First-principles data

Calculations on an O atom (bonded to 1 B at 1.42 Å, 1 Ti at 2.06 Å and 1 Hf at 2.12 Å; bonded to the added B; 1.9 Å into the amorphous HfO2 from the electrode's outer plane) at interstitial B (2.4 Å into the amorphous HfO2 from the electrode's outer plane) in a stack of TiN(001)/a-HfO2/TiN(001) MIM structure with 5.2 added oxygen atoms per nm² with LAK ΔSCF on r2SCAN geometries (remark: atoms' shifts narrowly missed their lab check; one small model of the interface; the stack has a lower, rebuilt form; includes a wider rearrangement of the stack; the shift's zero is unsure by a few tenths of an eV) yield an O 1s core-level shift relative to the mean binding energy 3 to 5.5 Å from the metal in defect-free amorphous HfO2 of 1.76 eV.
Calculations on the (5 -1 1) face of TiN (Fm-3m) (vicinal of (100), no reconstruction, 2nd-lowest-energy step termination at mid-range μ in PBEsol, lowest CN = 3 (Ti), N step excess of −0.5 atoms per period over bulk and terrace contributions) with RPBE on rescaled PBEsol geometries (remark: not checked against measurements) yield a surface energy γ (chemical potentials midway between the pure elements' limits) of 1.81 J/m^2.
With transition-state theory on optB88-vdW//r2SCAN+rVV10, we obtain for the reaction [C5H4N]* + Hf(NEtMe)4 → NEtMe* + [C5H4N]Hf(NEtMe)3* (Hf(NEtMe)4 = tetrakis(ethylmethylamido)hafnium) at a full inhibitor layer of pyridine (bound by pyridine → C5H4N* + ½ H2; 4.7 per nm²) on clean (111) facet of Cu (1.48 nm² supercell, gas pressure 10 Pa) (remark: not checked against measurements; a surface atom is drawn up, over an unknown barrier; from a constrained structure, not a true saddle; the final products' energy is unknown; with estimated vibrations) a log10 of the site-normalized net reaction rate in s⁻¹ at 150 °C, with competing channels neglected of -35.2, a log10 of the site-normalized net reaction rate in s⁻¹ at 250 °C, with competing channels neglected of -29.3 and a log10 of the site-normalized net reaction rate in s⁻¹ at 350 °C, with competing channels neglected of -25.2.
Calculations on the etch step (*Si)3SiBr + HBr(g) → (*Si)2SiBr2 + *SiH (HBr breaking the Si-Si back bond) on Si(111), with one H on each top Si atom (1.15 nm² cell) with r2SCAN+rVV10 (remark: not checked against measurements) yield an initial-state adsorption energy Ead (negative for binding) of -0.19 eV.
Calculations on an O atom (bonded to 1 Si at 1.60 Å and 1 Al at 1.80 Å with an angle of 141°; 0.7 Å into the amorphous HfO2 from the SiO2/HfO2 interface nearest the channel's upper face) in a stack of aluminum-doped HfO2/SiO2 on (001) silicon with r2SCAN ΔSCF on HSE06 geometries (remark: atoms' shifts narrowly missed their lab check; one small model of the interface; includes this model's interface dipole) yield an O 1s XPS chemical shift referenced to the mean line in the interior of the amorphous SiO2 above the channel of -0.54 eV.
With RPBE, we obtain for Ag_4 cluster adsorbed on Al(111) (most stable configuration found, no reaction with the surface) (remark: the same calculation in r2SCAN+rVV10 missed its lab check) a −E_form per atom of the adsorbed cluster, relative to isolated adatoms (positive = stable) of 0.16 eV, a detachment energy of one atom to an isolated adatom of 0.20 eV, a formation energy per atom with respect to bulk metal of 0.10 eV, a per-atom atomisation energy of the adsorbed cluster into gas-phase atoms, leaving the clean slab of 1.92 eV and a fragmentation energy into adsorbed clusters of 2 and 2 atoms of 0.28 eV.
Calculations on the gas-phase dissociative electron attachment e⁻ + WCl5(NCO) → WCl5⁻ + NCO with PBE0-D3(BJ)//ωB97X-D3(BJ) (remark: not checked against measurements) yield a thermochemical threshold at 0 K of -0.60 eV.
With ωB97M-V/SMD//B3LYP-D4, we obtain for the second transition state in the aqueous cleavage of the Si-C bond of Si(OH)3-CH2SiH3 (a cluster model of SiC or SiCO) by OH⁻ (6 further explicit waters, etchant at 1 mol/L, associative path; at this point: Si-C breaks and H transfer) a Wiberg bond index (WBI) for the Si-C bond to the departing group of 0.17, an IAO partial charge of the central Si of 1.89 e and an IAO partial charge of the leaving carbon atom of -1.24 e.
With rev-vdW-DF2//r2SCAN+rVV10, we obtain for ZrCp(NMe2)3 adsorbed on hydroxylated α-Al2O3(0001), with 15.3 bridging OH per nm² (molecular adsorption, coverage 0.73 nm⁻²) (remark: not checked against measurements) an adsorption energy (negative if bound) of -0.96 eV.
Calculations on a Ti atom (bonded to 4 N) of gaseous tetrakis(diethylamido)titanium (Ti(NEt2)4) (isolated molecule) with RPBE ΔSCF on r2SCAN+rVV10 geometries (remark: less sure for a transition metal in a compound) yield a titanium 2p3/2 core-electron binding energy shift (ΔCEBE) from Ti bonded to 4 Cl in gaseous TiCl4 of -4.42 eV.
Calculations on the reaction Si-C + HCl → Si-Cl + H-C of one molecule with one Si-C bond in Si36N22C28H54 model of a-SiCN:H at 39 at% H (initial state with the molecule beside one typical 1.87 Å bond, which joins the target Si (neighbors: 1 N, 3 C) to the leaving C (neighbors: 2 H, 2 Si, angles to this bond 105°, 113° and 117°)) with r2SCAN+rVV10 (remark: the glass is a bond-switching model) yield a QTAIM charge of the attacked Si center of 2.86 e, a net Bader charge on the departing C of -1.46 e, a Bader effective charge of the Cl atom originating from the molecule of -0.33 e and a q_Bader(transferred H) of 0.32 e.
Calculations on a Zn atom (bonded to 4 O at 1.87 to 2.14 Å) in amorphous In-Ga-Zn oxide (In:Ga:Zn = 1:3:6) (defect-free, quenched sample 2) with HSE06 on r2SCAN geometries (remark: such values missed their lab check; a learned potential made the glass) yield a C_Q (e²qQ/h) of ⁶⁷Zn of -32.4 MHz.
Calculations on a lone Cu adatom on the Pt-alloyed Co(0001) surface, with Pt in 25% of top-layer sites with RPBE (remark: the added element's arrangement is assumed) yield a nearest-neighbor Co distance at the lowest-energy site of 2.44 Å, a height above the topmost atom of the clean surface at the most stable adsorption site of 1.73 Å, a Bader charge at the most stable site of 0.09 e and an absolute Hirshfeld spin moment of the adatom at its most stable site of 0.08 μB.
With ωB97X-D3(BJ), we obtain for gaseous AuCl2 (name: gold dichloride) a harmonic normal-mode frequency no. 1 of 4 counted from the lowest of 51 cm-1, a harmonic normal-mode frequency no. 2 of 4 counted from the lowest of 52 cm-1, a harmonic normal-mode frequency no. 3 of 4 counted from the lowest of 388 cm-1 and a harmonic normal-mode frequency no. 4 of 4 counted from the lowest of 426 cm-1.
Calculations on gaseous SiH3Cl⁻ (doublet, anion of: chlorosilane) with ωB97X-D3(BJ) (remark: the ion is at best metastable) yield a shortest center-to-ligand Si-H distance of 1.499 Å, a longest Si–H distance from the central atom to a ligand of 1.554 Å, a d(Si–Cl) of 2.491 Å, a smallest Cl–Si–H bond angle of 92 deg, a largest ∠Cl–Si–H of 160 deg and a minimum H-Si-H angle of 100 deg.
With PBE0-D3(BJ)//ωB97X-D3(BJ), we obtain for the gas-phase dissociation Ru(CO)3(thf) → Ru(CO)3 + THF (thf: tetrahydrofuran) (remark: not checked against measurements) a D_0 of 1.23 eV.
With r2SCAN ΔSCF on HSE06 geometries, we obtain for an O atom (bonded to 3 Al at 1.74 to 1.89 Å; 2.5 Å from the defect's centre; 5.1 Å into the amorphous Al2O3 from the interface) at an O vacancy (charge 0; 5.2 Å into the amorphous Al2O3 from the interface) in a stack of amorphous Al2O3 on amorphous InGa3Zn2O8 (remark: atoms' shifts narrowly missed their lab check; one small model of the interface) a XPS binding-energy shift of O 1s from the same atom's defect-free value of -0.09 eV.
Calculations on MoI2 adsorbed on Si-terminated tetragonal MoSi2(112) with rev-vdW-DF2 (remark: this method missed its lab check) yield a formation energy referenced to solid Mo and gas-phase HI and H2 of -3.35 eV.
With rev-vdW-DF2, we obtain for the cyclic adsorbate CH(SiCl3)CHCHCHCH on the silicon-terminated (011) facet of RhSi (MnP-type phase, lattice constants b < a < c) (remark: this method missed its lab check on binding energies) a ΔG_ads (harmonic approximation, 200 °C, 10 Pa) of -0.21 eV, a ΔG_ads (harmonic approximation, 300 °C, 10 Pa) of 0.10 eV and a ΔG_ads (harmonic approximation, 400 °C, 10 Pa) of 0.41 eV.
With r2SCAN molecular dynamics, we obtain for one impact of a neutral 15 eV Ar atom on rearranged form of amorphous SiO2 with F (incident along the normal, aimed at a point 0.1 Å from the middle of the widest gap between the top atoms, on a line that passes 1.84 Å from F 0.5 Å below the top and 1.56 Å from O 1.2 Å below the top, slab at 0 K) (remark: the total energy wasn't well conserved; one trajectory, not a mean; a learned potential made the glass) a residual kinetic energy of the retained atoms when the run ends at 621 fs of 2.36 eV, a ΔE_pot(t_end = 621 fs) of 1.60 eV and an E_diss (damping into the surrounding solid, end of the 621 fs run) of 11.49 eV.
Calculations on Sc-substituted wurtzite AlN (37.5% cation-site substitution) (fully relaxed, single Al30Sc18N48 SQS) with HSE (remark: the same calculation in r2SCAN+rVV10 missed its lab check) yield a high-frequency relative permittivity ε∞ perpendicular to c of 4.80 and an ε∞,∥ of 5.03.
Calculations on an MFM capacitor at 0 V (ferroelectric: Pca21 Hf0.5Zr0.5O2 (111), both electrodes: Rh (111)) (6 cation planes thick, ordered alloy, fcc Rh strained to fit the film, abrupt single-domain model, polarization counted from cubic fluorite, polarized from bottom to top, with one O vacancy just under cation plane 3 from the bottom (by its place in the cubic fluorite), on a site that is fourfold in the bulk, one per 45 Å², neutral cell) with spin-polarized r2SCAN+rVV10 on geometries relaxed without spin (remark: not checked against measurements) yield a ΔE_vac (ref. O2, 0 K, uncorrected) of 6.40 eV.
Calculations on A15 Nb3Ir (r2SCAN-relaxed structure) with LAK + Boltzmann transport with a constant mean free path (remark: not checked against measurements) yield a transverse ordinary magnetoresistance Δρ/ρ0 (three-axis mean, B × mean free path = 100 T·nm) of 1.5 %, a transverse ordinary magnetoresistance Δρ/ρ0 (three-axis mean, B × mean free path = 1000 T·nm) of 38 %, a longitudinal orbital magnetoresistance Δρ/ρ at Bℓ = 100 T nm, averaged over three axes of 0.56 % and a longitudinal orbital magnetoresistance Δρ/ρ at Bℓ = 1000 T nm, averaged over three axes of 4.7 %.
Calculations on the gas-phase dissociative ionization e⁻ + IrF2(NH2) → IrF2 + NH2⁺ + 2 e⁻ with B2GP-PLYP-D3(BJ)//ωB97X-D3(BJ) (remark: not checked against measurements) yield a thermochemical threshold at 0 K of 13.83 eV.
Calculations on Ge–O scission in GeH3-OH by HCl(aq) (3 additional explicit water molecules, 1 M preassociated etchant, associative pathway) with LC-ωPBE-D3(BJ)/SMD//B3LYP-D4 (remark: this method missed its lab check) yield a Δ‡G at 25 °C (greatest increase from the reactants or any preceding local minimum) of 26.4 kJ mol⁻¹ and a log10 of the pseudo-first-order Eyring rate constant per bond in s⁻¹ at 25 °C and 1 mol/L preassociated etchant of 8.2.
With r2SCAN+rVV10, we obtain for h-BN-like bulk Al0.67Sc0.33N (layers kept flat) with 6.25% of the cations replaced by Ca and 2.08% of the N atoms removed for charge compensation (fully relaxed, single Al29Sc16Ca3N47 SQS) an effective coordination number of N of 4.4 and a mean bond distance of N to its bonded neighbours of 2.021 Å.
Calculations on polar o-phase HfO2 (Pca2_1) doped with Y on 6.25% of cation sites, with 1.56% of the O sites vacant for charge compensation and a further 1.56% vacant uncompensated (no applied stress, one quasirandom Hf30Y2O62 supercell, lowest-energy route found for polarity inversion of 32 f.u., path unconstrained) with r2SCAN+rVV10 (remark: not checked against measurements; a path that begins at a vacancy wasn't tried) yield a ΔEsw (switching barrier) of 49.8 meV per formula unit.
Calculations on the reaction Ir(EtCp)* + O* → Ir(cyclo[C(CHCH3)CHCHCHCH])* + OH* on Ir(211) with r2SCAN+rVV10//rev-vdW-DF2 (remark: this method puts whole depositions too far uphill) yield a surface reaction energy ΔE, each adsorbate in its own cell of -0.72 eV.
With ωB97X-D3(BJ), we obtain for gaseous InH2(OMe)⁻ (doublet, anion of: dihydrido(methoxo)indium) a zero-point vibrational energy of 1.379 eV, a lowest vibrational frequency in the harmonic approximation of 97 cm-1 and a max. harmonic vib. freq. of 2942 cm-1.
With HSE, we obtain for substitutional Ru on the Al site in In3AlAs4 (P-43m) (chemically ordered alloy) a closest ruthenium–arsenic distance, charge state 0 of 2.39 Å and a displacement of Ru from the lattice site in charge state 0 of 0.11 Å.
With B2GP-PLYP-D3(BJ)//ωB97X-D3(BJ), we obtain for the gas-phase dissociative electron attachment e⁻ + tBu-amd → CH3CNC(CH3)3 + NtBu⁻ (parent molecule: the neutral radical of the N,N'-di-tert-butylacetamidinato ligand) (remark: not checked against measurements) a thermochemical threshold at 0 K of 2.72 eV.
With r2SCAN+rVV10, we obtain for O3(ads) on clean Ru(0001) (coverage 0.99 per nm², reacted: split into 3 × O (on Ru), 2 O-O bonds opened) (remark: this method missed its lab check) a reactive chemisorption energy, gas-phase reference (negative = exothermic) of -10.79 eV.